First-principles data

delafossite PdCoO2 (space group R-3m, no. 166), Hf-on-Co substitution (HfCo), 1 out of 7 | DFT (PBEsol) | density of states within about 0.4 eV of the Fermi level 0.365 states/eV per atom
Pt3Ni2CuAl9 (space group P3m1, no. 156) | HSE06 hybrid DFT | density of states within about 0.4 eV of the Fermi level 0.167 states/eV per atom
Nb4Ni3Pt (space group Fmm2, no. 42) | DFT (PBEsol) | density of states within about 0.4 eV of the Fermi level 0.964 states/eV per atom
FeNi2 (space group P-62m, no. 189), neutral H interstitial (H_i), simulation box of 27 atoms | BEEF-vdW | density of states within about 0.4 eV of the Fermi level 0.904 states/eV per atom | spin polarisation near the Fermi level -51.59 % | net spin moment of the cell 34.62 μB | largest spin moment on one atom 2.724 μB
Pd2In3 (space group C2/m, no. 12) | optPBE-vdW | density of states within about 0.4 eV of the Fermi level 0.294 states/eV per atom
TiCr (space group P63/mmc, no. 194), vanadium-on-Cr substitution, 1 out of 18 | r2SCAN meta-GGA | density of states within about 0.4 eV of the Fermi level 1.327 states/eV per atom
NbRh (space group P4/mmm, no. 123) | DFT-LDA | density of states within about 0.4 eV of the Fermi level 0.883 states/eV per atom
HfTa3 (space group P4/mmm, no. 123) | LDA (VWN) | density of states within about 0.4 eV of the Fermi level 1.499 states/eV per atom
CaMgLa2 (space group P4/mmm, no. 123), Sr-on-Ca substitution (SrCa), 1 out of 8 | r2SCAN+SOC | density of states within about 0.4 eV of the Fermi level 1.149 states/eV per atom
V4Rh4Co (space group I4/mmm, no. 139) | HSE06 hybrid DFT | density of states within about 0.4 eV of the Fermi level 0.659 states/eV per atom
Ru2Zn11In (space group C2), far pair | HSE06 hybrid DFT | density of states within about 0.4 eV of the Fermi level 0.299 states/eV per atom
Au9Ag2Sn (space group P4/mmm, no. 123), neutral Ag on the Au site (AgAu) (site 3 of 4), simulation box of 24 atoms | HSEsol | density of states within about 0.4 eV of the Fermi level 0.276 states/eV per atom
TaPd2 (space group Immm), Si substituting for Pd, 1 in 18 | r2SCAN meta-GGA | density of states within about 0.4 eV of the Fermi level 0.511 states/eV per atom
Y5Ge3 (space group Fmmm, no. 69) | DFT-LDA | density of states within about 0.4 eV of the Fermi level 1.001 states/eV per atom
Nb2CrRu3 (space group R-3m) | SCAN+rVV10 | density of states within about 0.4 eV of the Fermi level 0.982 states/eV per atom
Co3Sn7 (space group Im-3m, no. 229), neutral Sn-site vacancy (VSn) (7-fold site), simulation box of 40 atoms | TPSS | density of states within about 0.4 eV of the Fermi level 0.467 states/eV per atom
Ti2CdC MAX phase, neutral O interstitial (O_i), simulation box of 32 atoms | SOGGA | density of states within about 0.4 eV of the Fermi level 0.629 states/eV per atom
Zr6C2N (space group P-31m, no. 162), Hf-on-Zr substitution (HfZr), 1 out of 18 | GAM (remark: doubtful: the cells may differ in a second way, such as a distortion that only some of them made, so their differences needn't come from the stated change) | density of states within about 0.4 eV of the Fermi level 0.743 states/eV per atom
weberite-type Ag2Te2O7, Nb-on-Te substitution (NbTe) (site 2 of 2), 1 out of 8 | HSE06 hybrid DFT | density of states within about 0.4 eV of the Fermi level 0.163 states/eV per atom
In3Se2 (space group R-3m) | DFT-LDA | density of states within about 0.4 eV of the Fermi level 0.279 states/eV per atom
dihafnium sulfide (Hf2S) (space group P63/mmc, no. 194) | v2-sregTM | density of states within about 0.4 eV of the Fermi level 0.443 states/eV per atom
Ca2Ag5Zn5 (space group Pmmm, no. 47), Y-on-Ca substitution (YCa) (next to 10 Ag and 8 Zn), 1 out of 4 | HISS | density of states within about 0.4 eV of the Fermi level 0.375 states/eV per atom
Hf3Te2 (space group I4/mmm, no. 139), Rh-on-Hf substitution (RhHf) (10-fold site), 1 out of 15 | r2SCAN+D3(BJ) | density of states within about 0.4 eV of the Fermi level 0.534 states/eV per atom
Sc3RuAl2 (space group P4/mmm, no. 123) | vdW-DF-cx | density of states within about 0.4 eV of the Fermi level 0.405 states/eV per atom
IrCo8Ni3 (space group P3m1, no. 156), Mn-on-Ni substitution (MnNi) (site 3 of 3), 11.1% Mn doping | r2SCAN meta-GGA | density of states within about 0.4 eV of the Fermi level 0.819 states/eV per atom | spin polarisation near the Fermi level -59.61 % | net spin moment of the cell 54.27 μB | largest spin moment on one atom 3.562 μB
Pt2Cu3 (space group Pm, no. 6), neutral Pt-site vacancy (VPt) (site 1 of 4), simulation box of 30 atoms | HISS | density of states within about 0.4 eV of the Fermi level 0.297 states/eV per atom
Ba3Sc2HfO9 (space group P-3m1, no. 164), neutral Hf on the Sc site (HfSc), simulation box of 30 atoms | r2SCAN meta-GGA | density of states within about 0.4 eV of the Fermi level 0.705 states/eV per atom
PdGeTe (space group P213, no. 198), neutral Te on the Ge site (TeGe), simulation box of 24 atoms | r2SCAN+SOC | density of states within about 0.4 eV of the Fermi level 0.320 states/eV per atom
Pt5Se9Te (space group P3m1, no. 156), neutral Se-site vacancy (VSe) (site 2 of 9), simulation box of 60 atoms | r2SCAN+D3(BJ) | density of states within about 0.4 eV of the Fermi level 0.253 states/eV per atom
BaSr3Cu2 (space group C2/m, no. 12), Au-on-Cu substitution (AuCu) (site 2 of 2), 1 out of 12 | v2-sregTM | density of states within about 0.4 eV of the Fermi level 0.926 states/eV per atom
Zr3IrRh2Zn3 (space group P31m), neutral Rh vacancy, 27-atom cell | HSE06 hybrid DFT | density of states within about 0.4 eV of the Fermi level 0.585 states/eV per atom
Hf3NbAl2 (space group P-3m1, no. 164), Zr-on-Hf substitution (ZrHf) (11-fold site), 1 out of 18 | HSE06 hybrid DFT | density of states within about 0.4 eV of the Fermi level 0.632 states/eV per atom